DFT results

When HfLuO2N (P3m1) is calculated with HSE06, the computed least direct gap is 4.06 eV and the density is 10.75 g/cm³. We ran HSE06 on AuNa5Sb2 (R-3m) and found that its computed least direct gap is 1.33 eV. We ran HSE06 on Ru3Ga2Ge3 (P-4n2) and found that its computed least direct gap is 0.91 eV. When ThP2Se6 (P4_2/m) is calculated with HSE06, the computed least direct gap is 2.64 eV. We ran r2SCAN on FeF3 (Fd-3m) and found that its computed least direct gap is 2.39 eV. We ran HSE06 on U3BaK4O12 (Im-3m) and found that its computed least direct gap is 3.91 eV. When Be4RbAs3 (P4/mmm) is calculated with HSE06, the computed least direct gap is 1.46 eV. We ran HSE06 on IO3 (C2/m) and found that its computed least direct gap is 3.37 eV.